Computed values

DFT-PBEsol run on In2Ga3As4Sb (space group No. 119), point defect Ga_{In}⁰, 30-atom cell, μi = μi(pure element) finished: E_form = -0.26 eV
DFT-PBEsol run on Ag6GeSO8 (space group No. 141), point defect Te_{Ag} (5-fold site), substitution level 1/12 finished: net spin magnetisation per cell = 0.932 μB, largest local magnetic moment (spin contribution) = 0.154 μB
r2SCAN+SOC run on SnGe4C (space group No. 119), (100) surface plane, 7.6 Å film with H-terminated surfaces (remark: doubtful: it includes the strain energy of another functional's geometry) finished: surface formation energy with respect to the bulk and H2 molecules = -0.237 J/m^2
DFT-PBEsol run on Rb2PtH6 (space group No. 225), (110) surface plane, film thickness 6.0 Å finished: electron affinity χ = 1.23 eV
r2SCAN-L run on In3Au3PdSn2 (space group No. 156), point defect V_{In}⁰ (6-fold site), 36 atoms per supercell finished: N(E) within ~0.4 eV of EF = 0.382 states/eV per atom
HISS run on Fe7Si (space group I4/mmm), (100) surface, 5.9 Å film finished: calculated energy gap = 0.00 eV
DFT-PBEsol run on Al2SiSe (space group I-42d) finished: c33 = 95.14 GPa, c44 = 39.46 GPa, highest phonon frequency at q = 0 for the cell used in the calculation = 466.7 cm-1, Voigt-Reuss-Hill Poisson ratio ν_VRH = 0.289, polycrystalline longitudinal sound velocity = 6.052 km/s, aggregate shear-wave velocity VS = 3.298 km/s
DFT-r2SCAN run on Ca2Rh4GaSn3 (space group No. 21), point defect Pb_{Sn} (4-fold site), substitution level 1/9 finished: a-axis length = 6.226 Å, length of lattice vector b = 6.224 Å, c = 10.68 Å, ⟨dNN⟩ (dopant site, 4-fold coordination) = 2.636 Å, lattice volume change on a per-atom basis = 0.648 %